{"compound": "W4Cr5", "space_group": "I4/mmm", "system": "(110) surface, 12.6 Å film", "method": "HISS", "computed band gap [eV]": 0.00}
{"compound": "Zn2TiO4", "space_group": "Imma", "system": "Li substituting for Zn (4-fold site), 1 in 8", "method": "TASK", "largest spin moment on one atom [μB]": 0.171}
{"compound": "Ga8S8Se3Te", "space_group": "Pmm2", "method": "CAM-B3LYP", "remark": "doubtful: it includes the strain energy of another functional's geometry", "energy of mixing from Ga2S2Te and Ga2S2Se in the I41md structure [meV/atom]": 4.125}
{"compound": "AlBaFGe", "space_group": "P4/nmm", "system": "neutral Cu(i), supercell of 32 atoms", "method": "HSE06 hybrid DFT", "remark": "doubtful", "net spin moment of the cell [μB]": 0.500, "largest spin moment on one atom [μB]": 0.032}
{"compound": "La3LuO24W6", "space_group": "P1", "method": "DFT (PBEsol)", "mean electron effective mass [electron masses]": 2.26}
{"compound": "MoSe7TeW3", "space_group": "Pm", "system": "Sb(Se) (site 5 of 7), on 1 of 28 sublattice sites", "method": "r2SCAN+D3(BJ)+SOC", "remark": "doubtful: it includes the strain energy of another functional's geometry", "substitution energy [eV]": 2.18}
{"compound": "Co4IrTi", "space_group": "F-43m", "system": "Cu(Co), on 1 of 16 sublattice sites", "method": "DFT (PBEsol)", "density of states within about 0.4 eV of the Fermi level [states/eV per atom]": 1.234, "spin polarisation near the Fermi level [%]": -49.22, "net spin moment of the cell [μB]": 21.47, "largest spin moment on one atom [μB]": 1.498}
{"compound": "LaP5Y4 (001) surface", "space_group": "Immm", "system": "film thickness 10.0 Å", "method": "r2SCAN meta-GGA", "work function [eV]": 3.71}
{"compound": "InAlSe2", "space_group": "P-1", "method": "PET-MAD-S 1.6 (machine-learned potential)", "remark": "without LO-TO splitting", "highest zone-center phonon frequency [cm⁻¹]": 429}
{"compound": "NiSe6V2", "space_group": "C2/m", "system": "two-dimensional crystal, 1 ML", "method": "HSE06+D3(BJ)", "density of states within about 0.2 eV of the Fermi level [states/eV per atom]": 0.180}
{"compound": "Cu3Ga2Mg (10-10) surface", "space_group": "P63/mmc", "system": "film thickness 10.8 Å", "method": "HISS", "remark": "doubtful: it includes the strain energy of another functional's geometry", "surface energy [J/m²]": 1.31}
{"compound": "MnRu5Ga4", "space_group": "P4/mmm", "method": "DFT (PBEsol)", "lowest optical phonon at the zone centre (negative if imaginary) [cm⁻¹]": 74.42}